r²SCAN run on FeTi3Te6 [R-3] finished: electrons per atom (filled shells, Fe 3d) = 6.6, band centre from the Fermi level (filled shells, Fe 3d) = -3.69 eV, electrons per atom (filled shells, Ti 3d) = 2.9, band centre from the Fermi level (filled shells, Ti 3d) = -2.30 eV, electrons per atom (filled shells, Te 5s) = 1.8, band centre from the Fermi level (filled shells, Te 5s) = -11.68 eV